First-principles data

Compound & Symmetry & Case & Method & Result \\
\hline
Sc2TiZnN & P4/mmm & - & PBEsol+DMFT & largest lasting moment of a d shell in the paramagnet 0.192 μB; largest instantaneous moment of a d shell 1.624 μB; mass enhancement of the quasiparticles 1.167 \\
Ti$_{2}$Sn & P6$_{3}$/mmc, #194 & Lu$_{Ti}$ defect (11-fold site), Lu doping level: 25% & PBEsol+DMFT & largest lasting moment of a d shell in the paramagnet 0.452 μB; largest instantaneous moment of a d shell 1.705 μB \\
SrLaNiO$_{4}$ & Cmcm, #63 & Zr$_{La}$ defect, 1 of 4 replaced & PBEsol+DMFT & largest lasting moment of a d shell in the paramagnet 1.654 μB; largest instantaneous moment of a d shell 1.772 μB \\
RhNiP & P31m & - & PBEsol+DMFT & largest lasting moment of a d shell in the paramagnet 0.057 μB; largest instantaneous moment of a d shell 1.181 μB \\
FeCo$_{3}$Si$_{4}$ & R3, #146 & - & PBEsol+DMFT & largest lasting moment of a d shell in the paramagnet 0.365 μB; largest instantaneous moment of a d shell 1.626 μB \\
hexagonal NbB$_{2}$ & - & N$_{B}$ defect, 1 of 16 replaced & PBEsol+DMFT & largest lasting moment of a d shell in the paramagnet 0.113 μB; largest instantaneous moment of a d shell 1.682 μB \\
TiCrAlC & P$\bar{6}$m2, #187 & - & PBEsol+DMFT & largest lasting moment of a d shell in the paramagnet 0.447 μB; largest instantaneous moment of a d shell 1.987 μB; mass enhancement of the quasiparticles 1.282 \\
Hf$_{2}$Mo$_{2}$C$_{3}$ (001) surface & C2/m, #12 & 10.4 Å thick & PBEsol+DMFT & largest lasting moment of a d shell in the paramagnet 0.253 μB; largest instantaneous moment of a d shell 1.764 μB; mass enhancement of the quasiparticles 1.127 \\
Pt$_{5}$Ni$_{4}$ (001) surface & C2/m, #12 & 7.6 Å thick & PBEsol+DMFT & largest lasting moment of a d shell in the paramagnet 0.586 μB; largest instantaneous moment of a d shell 1.071 μB; mass enhancement of the quasiparticles 1.822 \\
L10 PtMn & - & - & PBEsol+DMFT & largest lasting moment of a d shell in the paramagnet 3.760 μB; largest instantaneous moment of a d shell 3.891 μB \\
CoNi$_{5}$Cu$_{4}$ & P4/mmm, #123 & Zn$_{Cu}$ defect (site 2 of 2), Zn doping level: 25% & PBEsol+DMFT & largest lasting moment of a d shell in the paramagnet 1.081 μB; largest instantaneous moment of a d shell 1.665 μB \\
MnAuAg (100) surface & I4mm, #107 & 8.3 Å thick & PBEsol+DMFT & largest lasting moment of a d shell in the paramagnet 3.964 μB; largest instantaneous moment of a d shell 4.013 μB \\
Y$_{2}$Ni$_{2}$Ga & Immm, #71 & - & PBEsol+DMFT & largest lasting moment of a d shell in the paramagnet 0.050 μB; largest instantaneous moment of a d shell 1.010 μB; mass enhancement of the quasiparticles 1.157 \\
CuLi$_6$B$_4$O$_{10}$ & P1 & neutral oxygen vacancy (site 8 of 10), 42-atom host supercell & PBEsol+DMFT & largest lasting moment of a d shell in the paramagnet 0.841 μB; largest instantaneous moment of a d shell 0.934 μB \\
RhZn & Pm-3m & - & PBEsol+DMFT & largest lasting moment of a d shell in the paramagnet 0.078 μB; largest instantaneous moment of a d shell 1.078 μB; mass enhancement of the quasiparticles 1.175 \\
NbW$_{2}$Ta & Immm, #71 & - & PBEsol+DMFT & largest lasting moment of a d shell in the paramagnet 0.065 μB; largest instantaneous moment of a d shell 1.706 μB; mass enhancement of the quasiparticles 1.023 \\
MoSi & P4/nmm, #129 & - & PBEsol+DMFT & largest lasting moment of a d shell in the paramagnet 0.000 μB; largest instantaneous moment of a d shell 1.719 μB \\
Cu$_{3}$Co$_{2}$Pt$_{4}$ & C2/m, #12 & - & PBEsol+DMFT & largest lasting moment of a d shell in the paramagnet 1.766 μB; largest instantaneous moment of a d shell 1.952 μB \\
HfFePdAl & I$\bar{4}$m2, #119 & Al$_{Pd}^{×}$ defect, 32-atom supercell & PBEsol+DMFT & largest lasting moment of a d shell in the paramagnet 0.853 μB; largest instantaneous moment of a d shell 1.850 μB \\
V$_{2}$WMoS$_{8}$ & P3m1, #156 & neutral vanadium self-interstitial, 36-atom supercell & PBEsol+DMFT & largest lasting moment of a d shell in the paramagnet 2.380 μB; largest instantaneous moment of a d shell 2.719 μB \\
VCr$_{3}$Al$_{5}$ & Imm2, #44 & - & PBEsol+DMFT & largest lasting moment of a d shell in the paramagnet 0.873 μB; largest instantaneous moment of a d shell 2.210 μB; mass enhancement of the quasiparticles 1.783 \\
HfV$_{6}$P$_{4}$ & P$\bar{6}$m2, #187 & neutral vanadium-on-phosphorus antisite (9-fold site), 33-atom supercell & PBEsol+DMFT & largest lasting moment of a d shell in the paramagnet 0.401 μB; largest instantaneous moment of a d shell 1.892 μB \\
TiTaCN (11$\bar{2}$0) surface & R3m, #160 & 4.6 Å thick & PBEsol+DMFT & largest lasting moment of a d shell in the paramagnet 0.144 μB; largest instantaneous moment of a d shell 1.530 μB; mass enhancement of the quasiparticles 1.105 \\
HfMn$_{4}$In & F$\bar{4}$3m, #216 & V$_{In}^{×}$ defect, 24-atom supercell & PBEsol+DMFT & largest lasting moment of a d shell in the paramagnet 1.079 μB; largest instantaneous moment of a d shell 2.296 μB \\
Na$_{2}$LiRhCl$_{6}$ & R3, #146 & Rh$_{i}^{×}$ defect, 30-atom supercell & PBEsol+DMFT & largest lasting moment of a d shell in the paramagnet 1.740 μB; largest instantaneous moment of a d shell 1.830 μB \\
beta-Si$_{3}$N$_{4}$ & - & Nb$_{Si}$ defect, Nb doping level: 16.7% & PBEsol+DMFT & largest lasting moment of a d shell in the paramagnet 0.146 μB; largest instantaneous moment of a d shell 1.543 μB \\
Na2MnSiO4 & Pc & neutral Mn interstitial, 32-atom cell & PBEsol+DMFT & largest lasting moment of a d shell in the paramagnet 4.830 μB; largest instantaneous moment of a d shell 4.848 μB \\
Co7P4 & P-6m2 & - & PBEsol+DMFT & largest lasting moment of a d shell in the paramagnet 0.822 μB; largest instantaneous moment of a d shell 1.536 μB \\
Cs$_{2}$KCrBr$_{6}$ & Fm$\bar{3}$m, #225 & - & PBEsol+DMFT & largest lasting moment of a d shell in the paramagnet 3.122 μB; largest instantaneous moment of a d shell 3.296 μB \\
LaNiAu$_{2}$ (110) surface & Cmcm, #63 & 11.5 Å thick & PBEsol+DMFT & largest lasting moment of a d shell in the paramagnet 0.238 μB; largest instantaneous moment of a d shell 0.985 μB; mass enhancement of the quasiparticles 1.348 \\
Mn$_{2}$Ni$_{3}$Si & P6$_{3}$/mmc, #194 & - & PBEsol+DMFT & largest lasting moment of a d shell in the paramagnet 3.506 μB; largest instantaneous moment of a d shell 3.671 μB \\
ZrNi$_{2}$Si$_{2}$ & I4/mmm, #139 & Re$_{Ni}$ defect, 1 of 10 replaced & PBEsol+DMFT & largest lasting moment of a d shell in the paramagnet 0.050 μB; largest instantaneous moment of a d shell 0.983 μB \\